DFT results

DFT (r2SCAN) run on aluminum arsenide (AlAs), Pd at the Al position finished: nearest-neighbour Pd–As distance, charge state -2 = 2.46 Å, palladium displacement from the lattice site in the -2 charge state = 0.04 Å
DD-RSH-CAM run on gallium arsenide (GaAs), Pd at the Ga position finished: nearest-neighbour Pd–As distance, charge state -2 = 2.40 Å, palladium displacement from the lattice site in the -2 charge state = 0.03 Å
DD-RSH-CAM run on zinc-blende InAs in F-43m, Pd on In's site (remark: this charge state isn't settled) finished: nearest-neighbour Pd–As distance, charge state +1 = 2.42 Å, palladium displacement from the lattice site in the +1 charge state = 0.17 Å